We ran r²SCAN+rVV10 on the (010) face of iron bismuth tin oxide (FeBi₂SnO₆) (space group P2₁/c, monoclinic) (12.0 Å film) (remark: doubtful: it includes the strain energy of another functional's geometry) and found that its surface energy σ is 1.00 J m⁻².

We ran r²SCAN on the (100) face of ytterbium copper silicide (YbCu₂Si₂) (space group I4/mmm, tetragonal) (3.9 Å film) (remark: doubtful) and found that its surface energy σ is 1.55 J m⁻².

When the (311) surface of RuRh3 (space group Pm-3m) (9.1 Å film) is calculated with r²SCAN+SOC (remark: doubtful: it includes the strain energy of another functional's geometry), the surface energy σ is 2.81 J m⁻².

We ran HSEsol+SOC on a Ga₂STe₂(100) slab (space group Imm2, orthorhombic) (8.2 Å film) (remark: doubtful: it includes the strain energy of another functional's geometry) and found that its surface energy σ is 0.35 J m⁻².

When the (112̄0) face of barium nitride (Ba₂N) (space group R3̄m, rhombohedral) (9.9 Å film) is calculated with GGA-PBEsol, the surface energy σ is 0.35 J m⁻².

When the (100) face of lanthanum scandium aluminum oxide (LaScAl₂O₆) (space group Imm2, orthorhombic) (5.3 Å film) is calculated with SevenNet-l3i5 (machine-learned potential) (remark: doubtful: the cells may differ in a second way, such as a distortion that only some of them made, so their differences needn't come from the stated change), the surface energy σ is 0.95 J m⁻².

We ran r²SCAN+SOC on a Cd₄HgSeTe₄(010) slab (space group Cm, monoclinic) (6.8 Å film) (remark: doubtful: it includes the strain energy of another functional's geometry) and found that its surface energy σ is 0.28 J m⁻².

When a Ti₄CO₅(100) slab (space group C2/m, monoclinic) (18.3 Å film) is calculated with MACE-MPA-0 (machine-learned potential), the surface energy σ is 0.85 J m⁻².

We ran WC on the (110) face of La-Cu-Zn compound La₄CuZn (space group P4/mmm, tetragonal) (10.5 Å film) (remark: doubtful: it includes the strain energy of another functional's geometry) and found that its surface energy σ is 0.98 J m⁻².

We ran r²SCAN on the (010) surface of Ti3InN (space group C2/m) (8.3 Å film) and found that its surface energy σ is 1.74 J m⁻².

When a U₂SbN₂(112̄0) slab (space group P3̄m1, trigonal) (5.7 Å film) is calculated with rev-vdW-DF2+SOC (remark: doubtful: it includes the strain energy of another functional's geometry), the surface energy σ is 1.48 J m⁻².

When the (100) face of Ce-Ir-Sn compound CeIr₂Sn₂ (space group P4/nmm, tetragonal) (4.4 Å film) is calculated with GGA-PBEsol, the surface energy σ is 0.95 J m⁻².

We ran DFT-LDA on the (100) surface of Pt4Si (space group P4/nmm) (7.9 Å film) (remark: doubtful: it includes the strain energy of another functional's geometry) and found that its surface energy σ is 2.09 J m⁻².

We ran HSEsol on the (0001) face of Ta-Co compound TaCo₃ (space group P6₃/mmc, hexagonal) (8.2 Å film) (remark: doubtful: it includes the strain energy of another functional's geometry) and found that its surface energy σ is 1.30 J m⁻².

When the (100) surface of PuOBr (space group P4/nmm) (4.0 Å film) is calculated with PBEsol+U (remark: doubtful: it includes the strain energy of another functional's geometry), the surface energy σ is 0.39 J m⁻².

We ran DFT-LDA on a Sc₆Ge₂PTe₃(010) slab (space group C2/m, monoclinic) (5.9 Å film) (remark: doubtful: it includes the strain energy of another functional's geometry) and found that its surface energy σ is 1.44 J m⁻².

When the (112̄0) face of zirconium titanium arsenide (ZrTiAs₂) (space group P6₃mc, hexagonal) (3.7 Å film) is calculated with HSE (remark: doubtful: it includes the strain energy of another functional's geometry), the surface energy σ is 1.04 J m⁻².

When the (10-10) surface of MgHf2Ni4Al (space group P-3m1) (10.7 Å film) is calculated with HSE (remark: doubtful: it includes the strain energy of another functional's geometry), the surface energy σ is 2.33 J m⁻².

We ran r²SCAN+SOC on the (100) face of Sr-Au-Zn compound SrAu₅Zn (space group I4̄m2, tetragonal) (7.1 Å film) (remark: doubtful: it includes the strain energy of another functional's geometry) and found that its surface energy σ is 0.91 J m⁻².

When the (100) face of Sc-Pd-Au compound ScPd₄Au (space group Cmmm, orthorhombic) (4.0 Å film) is calculated with GGA-PBEsol, the surface energy σ is 1.81 J m⁻².

When the (110) surface of ScHfIrCu (space group F-43m) (6.8 Å film) is calculated with vdW-DF-cx (remark: doubtful: it includes the strain energy of another functional's geometry), the surface energy σ is 1.98 J m⁻².

We ran r²SCAN+SOC on the (100) face of titanium germanide (Ti₂Ge) (space group P4/nmm, tetragonal) (11.0 Å film) (remark: doubtful: it includes the strain energy of another functional's geometry) and found that its surface energy σ is 2.16 J m⁻².

When the (112̄0) face of gold tin arsenide (AuSnAs) (space group P3m1, trigonal) (3.9 Å film) is calculated with GGA-PBEsol, the surface energy σ is 0.65 J m⁻².

When the (100) surface of Sr2Ga3 (space group Fdd2) (13.0 Å film) is calculated with GGA-PBEsol, the surface energy σ is 0.77 J m⁻².